Relaxed structures from a DFT study of an N vacancy near the interface of Al2SiO5 on GaN(0001)

They can include metastable forms and reference structures, such as a clean host or a free molecule. Learned potentials proposed many of the starting structures, and made any amorphous part.

A periodic cell (Al30Ga75H4N74O76Si15, charge +2, net moment 1 μB), relaxed in r2SCAN:
274
Lattice="11.4785 0 0 -0.4415 11.47 0 0.5053 -0.5656 23.5528" pbc="T T T"
N 3.608 0.925 0.049
N 7.266 8.59 0.004
N 1.029 10.138 0.038
N 0.488 1.665 0.06
N 2.712 3.958 0.101
N 8.09 5.544 0.053
N 10.317 7.843 0.055
N 9.412 10.87 0.071
N 4.969 6.278 0.358
Ga 8.494 0.73 0.491
Ga 5.411 1.472 0.502
Ga 7.583 3.722 0.543
Ga 9.898 6.003 0.616
Ga 6.781 6.843 0.65
Ga 3.599 7.59 0.587
Ga 5.907 9.842 0.575
Ga 2.832 10.58 0.625
Ga 2.255 2.185 0.706
Ga 10.707 3.004 0.652
Ga 4.492 4.441 0.67
Ga 1.445 5.3 0.651
Ga 0.605 8.34 0.671
Ga 8.963 9.082 0.707
Ga -0.306 11.381 0.718
N 8.491 0.688 2.476
N 5.417 1.437 2.488
N 7.613 3.741 2.514
N 5.873 9.876 2.535
N 2.305 2.191 2.63
N 10.706 2.981 2.595
N 4.517 4.484 2.618
N 1.444 5.299 2.597
N 9.84 6.04 2.568
N 6.752 6.812 2.601
N 3.627 7.577 2.57
N 0.577 8.337 2.601
N 8.963 9.098 2.626
N 2.775 10.62 2.576
N -0.326 11.374 2.638
Ga 6.739 0.185 3.175
Ga 3.662 0.929 3.208
Ga 8.926 2.467 3.173
Ga 5.859 3.216 3.181
Ga 2.749 3.992 3.226
Ga 11.155 4.767 3.219
Ga 8.067 5.517 3.194
Ga 4.964 6.292 3.188
Ga 10.286 7.818 3.235
Ga 7.181 8.598 3.222
Ga 4.104 9.354 3.203
Ga 9.367 10.896 3.222
Ga 0.538 1.697 3.255
Ga 1.89 7.065 3.256
Ga 1.02 10.117 3.254
N 6.73 0.179 5.141
N 8.933 2.46 5.131
N 5.848 3.228 5.137
N 8.058 5.523 5.148
N 4.957 6.298 5.144
N 3.642 0.934 5.171
N 0.545 1.691 5.203
N 2.747 3.991 5.176
N 11.151 4.759 5.164
N 1.877 7.066 5.197
N 10.278 7.83 5.182
N 7.167 8.596 5.169
N 4.081 9.359 5.168
N 1.004 10.123 5.206
N 9.374 10.887 5.171
Ga 11.578 -0.093 5.834
Ga 8.493 0.688 5.795
Ga 5.406 1.454 5.775
Ga 2.314 2.21 5.803
Ga 10.693 2.976 5.786
Ga 7.614 3.735 5.769
Ga 4.521 4.512 5.769
Ga 1.434 5.274 5.803
Ga 9.826 6.037 5.78
Ga 6.721 6.801 5.775
Ga 3.651 7.571 5.808
Ga 0.561 8.342 5.838
Ga 8.934 9.099 5.802
Ga 5.842 9.865 5.803
Ga 2.767 10.627 5.835
N 8.491 0.682 7.749
N 5.388 1.467 7.737
N 10.698 2.97 7.738
N 7.61 3.73 7.722
N 4.506 4.516 7.721
N 1.434 5.278 7.748
N 9.833 6.035 7.723
N 6.708 6.798 7.726
N 11.566 -0.104 7.804
N 2.3 2.214 7.785
N 3.643 7.573 7.759
N 0.568 8.361 7.797
N 8.928 9.089 7.756
N 5.822 9.864 7.761
N 2.755 10.643 7.839
Ga 6.715 0.187 8.35
Ga 5.831 3.263 8.35
Ga 8.054 5.532 8.308
Ga 3.645 0.967 8.379
Ga 0.516 1.688 8.387
Ga 8.938 2.467 8.374
Ga 2.756 4.02 8.383
Ga 11.15 4.754 8.353
Ga 4.949 6.283 8.393
Ga 1.886 7.056 8.393
Ga 10.268 7.819 8.364
Ga 7.155 8.577 8.376
Ga 4.072 9.331 8.443
Ga 9.341 10.861 8.425
Ga 0.987 10.137 8.476
N 8.061 5.531 10.234
N 6.655 0.221 10.277
N 8.957 2.47 10.337
N 5.808 3.256 10.293
N 11.163 4.735 10.302
N 1.884 7.036 10.33
N 10.278 7.792 10.304
N 7.128 8.566 10.321
N 0.545 1.661 10.35
N 2.748 3.989 10.35
N 4.941 6.244 10.352
N 4.061 9.276 10.41
N 9.286 10.85 10.401
N 0.96 10.147 10.511
Ga 2.361 2.158 10.824
Ga 7.6 3.773 10.848
Ga 5.324 1.473 10.886
Ga 9.816 6.01 10.851
Ga 6.716 6.768 10.896
Ga 5.838 9.878 10.938
Ga 8.413 0.707 10.969
Ga 10.718 2.984 10.967
Ga 4.506 4.495 11.034
Ga 1.423 5.272 10.955
Ga 0.534 8.264 10.954
Ga 8.895 9.013 11.022
Ga 11.456 -0.071 11.055
Ga 3.637 7.454 11.112
Ga 2.714 10.288 11.271
H 9.046 8.688 12.505
O 5.987 10.348 12.643
O 2.266 1.995 12.686
O 7.538 3.807 12.691
O 9.772 5.636 12.692
O 6.813 6.386 12.679
O 8.333 1.063 12.833
O 5.42 1.785 12.754
O 1.157 5.471 12.841
O 0.946 8.227 12.762
O 11.064 0.348 12.893
O 11.133 3.135 12.864
O 4.146 4.15 12.886
O 3.54 7.089 12.898
O 3.325 10.484 12.936
Al 7.087 2.235 13.39
Al 0.623 1.736 13.477
Al 11.133 4.811 13.473
Al 8.168 5.413 13.495
Al 3.863 2.228 13.584
Al 2.12 6.659 13.79
Al 9.484 0.164 13.9
O 8.108 10.08 14.044
Si 6.423 10.06 14.133
Si 0.519 8.836 14.207
Al 6.343 7.031 14.291
Si 4.25 4.761 14.416
O 1.312 10.226 14.439
Si 2.843 10.82 14.435
O 10.465 8.915 14.517
O 8.122 7.03 14.6
O 5.904 8.628 14.641
O 3.464 0.919 14.691
O 5.518 5.601 14.842
O 8.69 4.457 14.874
Al 8.806 8.628 14.885
O 2.893 5.481 15.042
O 0.79 1.652 15.143
O 7.078 2.329 15.065
O 4.074 3.25 15.103
O 1.115 7.541 15.085
O 6.444 -0.317 15.215
O 11.162 5.22 15.241
O 9.711 0.726 15.486
O 3.509 10.271 15.87
Si 9.73 4.726 16
Al 11.529 6.736 16.442
O 8.528 9.182 16.467
Al 0.984 0.777 16.56
Si 6.641 2.411 16.558
Al 5.556 -0.344 16.686
Al 3.54 2.355 16.671
O 5.26 1.514 16.848
O 10.065 3.336 16.813
O 1.71 3.476 16.858
Al 2.703 5.006 16.881
O 9.68 6.089 16.927
O 0.692 10.532 16.88
Al 9.448 1.356 17.026
O 6.538 3.884 17.151
O 2.617 0.947 17.289
O 1.429 6.159 17.404
O 11.095 8.114 17.44
Al 2.58 10.621 17.405
O 3.855 6.577 17.465
O 6.737 6.816 17.518
O 7.74 1.645 17.567
Al 11.677 3.228 17.648
O 3.906 3.843 17.701
O 11.274 1.384 17.873
Si 8.112 9.704 17.885
O 6.507 10.191 17.874
Si 0.336 9.392 17.998
O 9.358 -0.294 18.226
Al 8.428 6.753 18.159
Si 5.302 6.891 18.203
O 1.979 9.025 18.192
O 4.139 10.792 18.23
Al 2.435 7.3 18.385
Al 5.461 4.015 18.487
O 8.381 8.423 18.868
O 11.316 4.187 19.049
O 4.887 8.195 19.07
Al 5.301 9.89 19.147
O 11.211 10.187 19.235
Al 10.721 0.153 19.268
O 8.786 5.342 19.265
O 5.373 5.609 19.291
Al 7.557 1.909 19.446
O 9.215 2.603 19.416
Si 9.796 4.155 19.623
O 6.147 2.933 19.668
O 2.232 6.925 20.013
O 7.374 0.33 20.208
O 10.688 0.94 20.904
O 5.466 9.997 20.95
Al 5.607 6.015 20.993
O 10.209 3.884 21.248
O 1.757 -0.36 21.297
O 1.433 2.579 21.317
O 2.422 4.709 21.323
O 9.468 7.243 21.286
O 6.389 7.531 21.256
O 2.993 9.099 21.349
O 7.717 2.442 21.369
O 0.307 8.636 21.434
O 8.127 9.814 21.353
Al 9.467 2.225 21.53
O 4.595 2.417 21.452
O 0.445 6.056 21.48
Si 2.433 6.34 21.496
Si 6.862 10.788 21.46
Si 6.148 2.993 21.582
Al 0.528 4.233 21.598
O 4.107 6.705 21.589
Al 8.001 8.102 21.639
Al 4.636 8.496 21.642
O 6.195 4.61 21.704
Al 0.836 0.999 21.753
Al 3.088 3.161 21.805
Si 1.565 9.613 21.814
Si 10.948 7.314 21.857
H 4.065 0.383 22.581
H 8.593 5.016 22.586
H 9.915 10.233 22.604
N 7.214 -0.357 23.239
N 9.489 1.942 23.423
N 2.345 6.532 23.389
N 6.305 2.687 23.462
N 11.721 4.177 23.521
N 4.669 8.767 23.53

A periodic cell (Al30Ga75H4N74O76Si15, charge +2, net moment 1 μB), relaxed in r2SCAN:
274
Lattice="11.4785 0 0 -0.4415 11.47 0 0.5053 -0.5656 23.5528" pbc="T T T"
N 3.57 0.916 0.033
N 0.98 10.132 0.037
N 0.449 1.659 0.069
N 2.672 3.958 0.077
N 8.044 5.546 0.092
N 10.266 7.84 0.066
N 7.218 8.589 0.058
N 9.363 10.861 0.086
Ga 8.443 0.713 0.505
Ga 5.368 1.479 0.492
Ga 7.548 3.725 0.549
Ga 3.613 7.522 0.525
Ga 10.664 3.008 0.634
Ga 4.48 4.51 0.572
Ga 1.389 5.292 0.608
Ga 9.855 5.993 0.596
Ga 6.668 6.814 0.63
Ga 0.57 8.323 0.647
Ga 5.831 9.821 0.561
Ga 2.799 10.548 0.586
Ga 2.225 2.189 0.681
Ga 8.918 9.069 0.725
Ga -0.35 11.37 0.712
N 8.443 0.678 2.489
N 5.371 1.435 2.486
N 7.57 3.732 2.519
N 3.588 7.553 2.531
N 5.819 9.871 2.532
N 2.266 2.186 2.616
N 10.659 2.974 2.589
N 4.481 4.494 2.55
N 1.397 5.29 2.572
N 9.798 6.032 2.565
N 6.691 6.802 2.591
N 0.535 8.327 2.588
N 8.918 9.091 2.645
N 2.731 10.611 2.56
N -0.374 11.369 2.635
Ga 5.805 3.226 3.143
Ga 6.69 0.173 3.16
Ga 3.617 0.918 3.179
Ga 0.494 1.694 3.225
Ga 8.881 2.459 3.162
Ga 2.72 3.998 3.169
Ga 11.113 4.761 3.197
Ga 8.018 5.519 3.167
Ga 4.914 6.283 3.163
Ga 1.856 7.055 3.219
Ga 10.246 7.807 3.218
Ga 7.126 8.585 3.198
Ga 4.053 9.327 3.16
Ga 0.974 10.107 3.221
Ga 9.322 10.889 3.216
N 6.687 0.167 5.138
N 8.885 2.453 5.13
N 5.801 3.231 5.116
N 2.709 3.992 5.143
N 8.012 5.518 5.136
N 4.907 6.286 5.135
N 4.036 9.338 5.141
N 3.598 0.928 5.173
N 0.497 1.689 5.187
N 11.108 4.751 5.153
N 1.835 7.059 5.179
N 10.231 7.824 5.176
N 7.114 8.591 5.161
N 0.952 10.116 5.185
N 9.328 10.885 5.17
Ga 5.38 1.457 5.726
Ga 2.259 2.223 5.747
Ga 7.567 3.733 5.748
Ga 6.673 6.793 5.748
Ga 11.532 -0.096 5.81
Ga 8.449 0.681 5.786
Ga 10.644 2.972 5.766
Ga 4.475 4.506 5.751
Ga 1.392 5.269 5.77
Ga 9.781 6.029 5.753
Ga 3.606 7.56 5.793
Ga 0.517 8.333 5.809
Ga 8.883 9.094 5.776
Ga 5.785 9.853 5.788
Ga 2.721 10.595 5.773
N 5.362 1.47 7.718
N 10.649 2.964 7.728
N 7.56 3.722 7.715
N 4.461 4.502 7.72
N 1.392 5.265 7.728
N 9.79 6.027 7.706
N 6.661 6.791 7.707
N 8.871 9.092 7.739
N 11.517 -0.098 7.787
N 8.445 0.674 7.752
N 2.248 2.223 7.776
N 3.598 7.563 7.759
N 0.526 8.361 7.777
N 5.751 9.857 7.763
N 2.713 10.619 7.796
Ga 3.599 0.949 8.131
Ga 6.67 0.172 8.333
Ga 5.79 3.261 8.347
Ga 11.108 4.746 8.329
Ga 8.007 5.527 8.28
Ga 10.215 7.821 8.313
Ga 7.097 8.571 8.349
Ga 0.464 1.688 8.373
Ga 8.891 2.462 8.364
Ga 2.714 4.026 8.378
Ga 4.911 6.273 8.376
Ga 1.835 7.044 8.364
Ga 0.945 10.15 8.443
Ga 9.3 10.854 8.415
Ga 4.005 9.318 8.47
N 8.02 5.532 10.21
N 6.621 0.196 10.267
N 0.478 1.678 10.348
N 8.904 2.463 10.338
N 5.775 3.258 10.311
N 11.12 4.726 10.281
N 4.918 6.213 10.342
N 1.821 7.03 10.31
N 10.211 7.803 10.258
N 7.054 8.565 10.29
N 2.707 4.029 10.371
N 0.915 10.18 10.431
N 9.256 10.838 10.413
N 3.961 9.241 10.464
Ga 9.781 6.02 10.796
Ga 0.456 8.29 10.842
Ga 2.176 2.303 10.914
Ga 7.582 3.792 10.857
Ga 6.685 6.769 10.887
Ga 5.747 9.85 10.937
Ga 11.437 -0.075 11.05
Ga 8.391 0.683 10.972
Ga 5.46 1.498 10.979
Ga 10.649 2.998 10.992
Ga 1.337 5.303 10.987
Ga 8.819 9.001 11.002
Ga 4.475 4.495 11.067
Ga 3.595 7.393 11.083
Ga 2.521 9.998 11.507
H 8.91 8.544 12.455
O 9.79 5.717 12.622
O 1.167 8.649 12.552
O 6.075 10.36 12.605
O 2.285 2.001 12.726
O 7.575 3.838 12.711
O 6.847 6.41 12.672
O 8.374 1.079 12.832
O 5.5 1.802 12.824
O 11.123 0.359 12.907
O 11.139 3.15 12.872
O 4.165 4.139 12.939
O 1.088 5.486 12.879
O 3.527 6.996 12.868
O 3.38 10.581 12.971
Al 7.176 2.262 13.446
Al 0.627 1.766 13.547
Al 8.232 5.443 13.476
Al 3.909 2.23 13.615
Al 11.009 4.819 13.565
Al 9.541 0.178 13.883
Al 2.236 6.448 13.861
O 8.214 10.073 13.979
Si 0.669 8.88 14.095
Si 6.526 10.076 14.092
Al 6.411 7.05 14.291
O 10.589 8.8 14.291
Si 4.378 4.723 14.486
O 1.409 10.237 14.546
Si 2.929 10.852 14.5
O 8.185 7.003 14.602
O 5.984 8.654 14.609
O 3.513 0.955 14.748
O 9.141 4.471 14.692
Al 8.943 8.603 14.797
O 5.636 5.595 14.85
O 1.266 7.55 14.902
O 6.571 -0.27 15.149
O 7.286 2.478 15.104
O 4.264 3.211 15.136
O 3.012 5.405 15.14
O 0.886 1.771 15.203
O 11.325 5.34 15.317
O 9.794 0.783 15.44
O 3.651 10.32 15.905
Si 9.885 4.814 16.058
Al 0.233 6.842 16.345
O 8.704 9.243 16.351
Si 6.847 2.454 16.603
Al 1.217 1.05 16.689
Al 3.911 2.337 16.724
Al 5.306 11.065 16.673
O 5.505 1.493 16.832
O 10.139 3.471 16.945
O 9.671 6.168 16.936
Al 9.585 1.244 17.039
O 0.887 10.773 16.963
O 1.664 3.585 17.129
Al 2.772 5.006 17.052
O 6.701 3.9 17.245
O 11.257 8.304 17.156
O 2.857 1.09 17.379
O 1.522 6.275 17.39
Al 2.752 10.724 17.469
O 7.906 1.605 17.56
O 4.074 3.855 17.697
O 3.922 6.581 17.695
O 6.723 6.79 17.696
O 6.609 10.106 17.727
Si 8.223 9.671 17.78
Al 11.653 3.318 17.895
Si 0.47 9.502 17.905
O 11.328 1.438 17.952
O 9.454 -0.316 18.19
Al 8.432 6.724 18.209
O 2.09 9.104 18.165
O 4.323 10.85 18.245
Si 5.348 6.892 18.511
Al 2.485 7.379 18.451
Al 5.611 4.077 18.598
O 8.509 8.429 18.775
O 4.987 8.307 19.238
Al 5.526 10.047 19.225
O 11.264 10.139 19.189
Al 10.792 0.103 19.294
O 8.784 5.329 19.286
Al 7.551 1.705 19.418
O 11.289 4.146 19.383
O 9.144 2.569 19.539
O 5.414 5.58 19.539
O 6.19 2.775 19.623
Si 9.68 4.126 19.776
O 7.169 0.024 19.946
O 2.064 6.978 20.028
O 10.66 0.882 20.921
O 5.375 10.009 21.08
O 1.718 -0.372 21.291
O 1.389 2.557 21.294
O 2.317 4.717 21.271
O 9.38 7.27 21.303
O 6.344 7.48 21.344
O 7.617 1.918 21.367
O 4.584 2.586 21.41
O 10.015 3.85 21.397
O 2.924 9.062 21.353
O 8.059 9.819 21.364
Si 6.209 2.903 21.528
Al 0.426 4.231 21.496
O 6.669 4.446 21.494
Al 5.651 5.859 21.502
O 0.309 6.042 21.477
Si 2.388 6.346 21.474
O 4.033 6.676 21.487
Al 4.594 8.435 21.54
O 0.214 8.653 21.456
Si 6.78 10.779 21.49
Al 9.397 2.134 21.557
Al 7.923 8.104 21.715
Al 0.812 0.988 21.771
Al 3.024 3.196 21.778
Si 1.507 9.593 21.809
Si 10.866 7.317 21.861
H 4.025 0.354 22.565
H 8.515 4.988 22.625
H 9.865 10.217 22.62
N 7.171 -0.361 23.263
N 9.44 1.918 23.446
N 6.288 2.679 23.429
N 2.3 6.516 23.362
N 11.673 4.165 23.489
N 5.453 5.706 23.526
N 4.612 8.73 23.499

A periodic cell (Al30Ga75H4N74O76Si15, charge +2, net moment 1 μB), relaxed in r2SCAN:
274
Lattice="11.4785 0 0 -0.4415 11.47 0 0.5053 -0.5656 23.5528" pbc="T T T"
N 3.584 0.934 0.034
N 0.992 10.147 0.04
N 0.464 1.675 0.065
N 2.695 3.974 0.085
N 8.07 5.563 0.086
N 10.278 7.858 0.066
N 7.237 8.615 0.064
N 9.377 10.88 0.084
Ga 8.459 0.733 0.508
Ga 5.382 1.502 0.496
Ga 3.636 7.547 0.547
Ga 7.568 3.745 0.558
Ga 4.505 4.53 0.582
Ga 1.417 5.308 0.635
Ga 9.871 6.018 0.619
Ga 6.693 6.834 0.64
Ga 5.847 9.843 0.575
Ga 2.811 10.566 0.597
Ga 2.241 2.203 0.689
Ga 10.682 3.015 0.655
Ga 0.581 8.342 0.658
Ga 8.938 9.091 0.737
Ga -0.336 11.387 0.716
N 8.464 0.69 2.491
N 5.39 1.449 2.482
N 7.59 3.744 2.524
N 3.609 7.564 2.543
N 5.839 9.882 2.54
N 2.282 2.198 2.619
N 10.676 2.985 2.599
N 4.505 4.505 2.553
N 1.417 5.303 2.586
N 9.817 6.043 2.579
N 6.716 6.811 2.596
N 0.554 8.335 2.594
N 2.749 10.62 2.562
N -0.356 11.377 2.636
N 8.941 9.101 2.654
Ga 6.708 0.187 3.169
Ga 3.635 0.927 3.186
Ga 0.51 1.7 3.234
Ga 8.898 2.47 3.178
Ga 5.825 3.233 3.157
Ga 2.743 4.009 3.181
Ga 11.134 4.77 3.214
Ga 8.039 5.527 3.189
Ga 4.938 6.292 3.177
Ga 1.876 7.068 3.237
Ga 10.269 7.817 3.239
Ga 7.149 8.594 3.211
Ga 4.072 9.341 3.179
Ga 0.993 10.116 3.234
Ga 9.342 10.899 3.23
N 6.706 0.174 5.14
N 8.904 2.457 5.143
N 5.821 3.229 5.123
N 2.732 4.004 5.145
N 4.935 6.288 5.143
N 3.612 0.932 5.16
N 0.505 1.685 5.184
N 11.13 4.752 5.167
N 8.037 5.517 5.155
N 1.857 7.063 5.191
N 10.261 7.822 5.194
N 7.145 8.588 5.17
N 4.058 9.346 5.152
N 0.975 10.116 5.19
N 9.352 10.884 5.184
Ga 2.272 2.224 5.736
Ga 11.561 -0.1 5.824
Ga 8.468 0.682 5.795
Ga 5.383 1.454 5.75
Ga 10.666 2.973 5.781
Ga 7.581 3.731 5.771
Ga 4.501 4.505 5.762
Ga 1.412 5.274 5.789
Ga 9.808 6.028 5.781
Ga 6.698 6.793 5.769
Ga 3.631 7.562 5.801
Ga 0.546 8.34 5.837
Ga 8.913 9.089 5.795
Ga 5.816 9.856 5.789
Ga 2.74 10.61 5.802
N 5.359 1.452 7.719
N 2.216 2.25 7.712
N 10.663 2.962 7.748
N 7.573 3.714 7.741
N 4.492 4.492 7.73
N 9.821 6.016 7.733
N 6.691 6.78 7.729
N 11.556 -0.117 7.807
N 8.471 0.667 7.757
N 1.404 5.276 7.751
N 3.63 7.553 7.76
N 0.561 8.357 7.806
N 8.917 9.072 7.757
N 5.804 9.847 7.755
N 2.729 10.616 7.798
Ga 6.684 0.172 8.331
Ga 3.575 0.968 8.26
Ga 2.731 4.025 8.348
Ga 8.04 5.518 8.306
Ga 0.464 1.674 8.374
Ga 8.911 2.455 8.373
Ga 5.8 3.223 8.374
Ga 11.131 4.735 8.373
Ga 4.933 6.264 8.394
Ga 1.874 7.046 8.398
Ga 10.264 7.804 8.36
Ga 7.141 8.561 8.358
Ga 4.048 9.32 8.436
Ga 9.335 10.844 8.414
Ga 0.982 10.13 8.501
N 8.069 5.514 10.239
N 6.683 0.173 10.265
N 8.956 2.45 10.348
N 11.154 4.69 10.347
N 1.888 6.987 10.34
N 10.303 7.772 10.301
N 7.139 8.532 10.313
N 0.533 1.633 10.419
N 5.796 3.19 10.35
N 2.735 3.923 10.36
N 4.932 6.193 10.365
N 4.047 9.26 10.401
N 9.317 10.828 10.395
Ga 2.399 2.04 10.487
N 0.992 10.142 10.558
Ga 7.605 3.765 10.846
Ga 8.439 0.671 10.911
Ga 9.826 6.004 10.866
Ga 6.71 6.737 10.881
Ga 5.834 9.825 10.897
Ga 10.71 2.946 11.032
Ga 4.477 4.44 11.045
Ga 1.418 5.229 10.979
Ga 0.571 8.261 10.953
Ga 8.915 8.985 10.989
Ga 11.475 -0.11 11.119
Ga 5.495 1.412 11.06
Ga 3.632 7.442 11.12
O 3.66 0.887 11.304
Ga 2.798 10.416 11.312
H 9.084 8.715 12.478
O 5.877 10.343 12.609
O 7.657 3.843 12.698
O 9.797 5.713 12.728
O 6.829 6.394 12.674
O 8.339 1.007 12.8
O 0.949 8.078 12.769
O 5.7 1.783 12.892
O 1.162 5.343 12.884
O 3.566 6.86 12.871
O 10.903 0.22 12.977
O 10.947 3.077 13.021
O 4.062 3.925 12.951
O 3.24 9.973 13.026
Al 7.302 2.296 13.45
Al 11.094 4.803 13.533
Al 8.191 5.453 13.516
Al 4.193 2.163 13.684
Al 9.3 -0.061 13.824
Al 2.115 6.593 13.782
O 7.974 9.913 14.001
O 3.168 0.864 14.08
Al 11.169 1.637 14.069
Si 6.273 9.976 14.09
Si 0.491 8.738 14.181
Al 6.237 6.967 14.266
Si 2.705 10.741 14.318
O 10.422 8.691 14.448
O 1.155 10.186 14.441
Si 4.199 4.657 14.463
O 5.739 8.559 14.605
O 8.001 6.976 14.687
O 5.513 5.469 14.78
O 8.816 4.475 14.858
Al 8.772 8.528 14.89
O 6.437 -0.329 15.146
O 7.223 2.377 15.119
O 2.909 5.423 15.13
O 1.179 7.515 15.09
O 9.803 0.964 15.21
O 0.87 1.787 15.248
O 4.127 3.14 15.205
O 11.212 5.256 15.304
O 3.451 10.483 15.791
Si 9.773 4.782 16.051
O 8.662 9.375 16.356
Al 0.116 6.779 16.452
Si 6.74 2.474 16.601
Al 5.64 -0.319 16.673
Al 1.165 0.934 16.667
O 10.136 3.36 16.825
Al 9.549 1.417 16.948
O 5.364 1.559 16.853
Al 3.69 2.496 16.903
O 0.797 10.679 16.919
Al 2.805 5.107 17.034
O 9.689 6.134 16.974
O 1.832 3.53 17.089
O 6.681 3.935 17.217
O 2.788 1.042 17.328
O 11.166 8.224 17.334
Al 2.669 10.676 17.407
O 7.843 1.617 17.507
O 1.462 6.218 17.457
Al 0.25 3.303 17.75
O 3.887 6.655 17.7
O 6.709 6.816 17.706
O 6.56 10.186 17.741
O 4.09 3.987 17.783
Si 8.17 9.756 17.795
O 11.334 1.443 17.883
Si 0.393 9.476 17.964
O 9.426 -0.222 18.134
Al 8.418 6.756 18.246
O 2.027 9.096 18.186
O 4.238 10.811 18.191
Si 5.33 6.944 18.52
Al 2.416 7.375 18.481
Al 5.661 4.155 18.618
O 8.47 8.487 18.756
O 11.281 4.184 19.159
Al 5.477 10.093 19.222
O 11.221 10.216 19.206
Al 10.749 0.185 19.259
O 8.782 5.331 19.286
O 4.986 8.351 19.254
Al 7.567 1.742 19.399
O 9.171 2.577 19.441
O 6.218 2.824 19.61
O 5.421 5.646 19.556
Si 9.736 4.126 19.689
O 7.137 0.08 19.951
O 2.062 6.991 20.073
O 10.673 0.924 20.904
O 5.358 10.055 21.081
O 1.731 -0.357 21.292
O 7.665 1.985 21.34
O 1.41 2.585 21.303
O 10.114 3.833 21.305
O 2.332 4.742 21.31
O 9.384 7.318 21.292
O 8.053 9.86 21.344
O 4.612 2.619 21.398
O 6.354 7.528 21.355
O 2.935 9.08 21.358
Si 6.238 2.943 21.53
O 6.686 4.488 21.489
Al 5.675 5.902 21.523
O 0.273 6.034 21.475
Si 2.428 6.369 21.509
O 4.057 6.707 21.502
O 0.232 8.66 21.451
Si 6.772 10.813 21.487
Al 9.435 2.159 21.563
Al 0.46 4.252 21.595
Al 4.609 8.469 21.553
Al 7.933 8.149 21.727
Al 0.828 1.007 21.764
Al 3.053 3.216 21.79
Si 1.517 9.608 21.816
Si 10.869 7.33 21.86
H 4.038 0.365 22.566
H 8.537 5.013 22.618
H 9.883 10.232 22.618
N 7.183 -0.331 23.258
N 9.463 1.943 23.445
N 6.312 2.702 23.419
N 2.316 6.535 23.375
N 11.69 4.181 23.525
N 5.475 5.73 23.534
N 4.628 8.753 23.506
